{"compound": "Hf3Cu", "space_group": "P4/mmm", "system": "(110) surface, 11.0 Å film", "method": "DFT (PBEsol)", "surface energy per unit area [J m⁻²]": 1.96}
{"compound": "tetragonal ZnAuFe", "space_group": "P4/nmm, #129", "system": "(110) facet, 8.3 Å slab", "method": "DFT (PBEsol)", "surface energy per unit area [J m⁻²]": 1.49}
{"compound": "hexagonal SnZrHf", "space_group": "P-62m, #189", "system": "(10-10) facet, 6.7 Å slab", "method": "TM", "remark": "doubtful: it includes the strain energy of another functional's geometry", "surface energy per unit area [J m⁻²]": 2.18}
{"compound": "monoclinic Hg2CdSe3", "space_group": "Cc, #9", "system": "(010) facet, 13.0 Å slab", "method": "r2SCAN+SOC", "remark": "doubtful: it includes the strain energy of another functional's geometry", "surface energy per unit area [J m⁻²]": 0.26}
{"compound": "monoclinic PdY2Ge", "space_group": "P21/m, #11", "system": "(100) facet, 10.8 Å slab", "method": "optB88-vdW", "remark": "doubtful: it includes the strain energy of another functional's geometry", "surface energy per unit area [J m⁻²]": 1.08}
{"compound": "tetragonal CuAgSb", "space_group": "I4/mmm, #139", "system": "(100) facet, 8.3 Å slab", "method": "DFT (PBEsol)", "surface energy per unit area [J m⁻²]": 0.85}
{"compound": "monoclinic TlHClBr", "space_group": "Cm, #8", "system": "(010) facet, 10.0 Å slab", "method": "PET-OMAD-S (machine-learned potential)", "surface energy per unit area [J m⁻²]": 0.07}
{"compound": "tetragonal PtRh2Ir", "space_group": "P4/mmm, #123", "system": "(110) facet, 3.8 Å slab", "method": "DFT-LDA", "remark": "doubtful: it includes the strain energy of another functional's geometry", "surface energy per unit area [J m⁻²]": 3.26}
{"compound": "trigonal Zr2N", "space_group": "P-3m1, #164", "system": "(10-10) facet, 14.1 Å slab", "method": "hybrid DFT (HSE06)", "remark": "doubtful: it includes the strain energy of another functional's geometry", "surface energy per unit area [J m⁻²]": 2.44}
{"compound": "monoclinic GaIn3Sc2N6", "space_group": "C2/m, #12", "system": "(100) facet, 9.6 Å slab", "method": "r2SCAN+SOC", "remark": "doubtful: it includes the strain energy of another functional's geometry", "surface energy per unit area [J m⁻²]": 1.95}
{"compound": "tetragonal PbCs2F2Cl2", "space_group": "I4/mmm, #139", "system": "(100) facet, 9.7 Å slab", "method": "DFT (PBEsol)", "surface energy per unit area [J m⁻²]": 0.17}
{"compound": "hexagonal Al3IrCa3Si2", "space_group": "P-62m, #189", "system": "(10-10) facet, 11.8 Å slab", "method": "DFT (PBEsol)", "surface energy per unit area [J m⁻²]": 1.13}
{"compound": "orthorhombic RuY3Ba", "space_group": "Pmma, #51", "system": "(001) facet, 13.3 Å slab", "method": "r2SCAN+SOC", "surface energy per unit area [J m⁻²]": 0.59}
{"compound": "tetragonal Mo4Ta5Hf", "space_group": "P4/mmm, #123", "system": "(101) facet, 6.3 Å slab", "method": "HISS", "remark": "doubtful: it includes the strain energy of another functional's geometry", "surface energy per unit area [J m⁻²]": 3.19}
{"compound": "In3Ga2Sb5", "space_group": "I-4m2", "system": "(100) surface, 6.7 Å film", "method": "MACE-MPA-0 (machine-learned potential)", "surface energy per unit area [J m⁻²]": 0.41}
{"compound": "rhombohedral Hf6NO", "space_group": "R-3, #148", "system": "(11-20) facet, 11.0 Å slab", "method": "DFT (r2SCAN)", "surface energy per unit area [J m⁻²]": 2.66}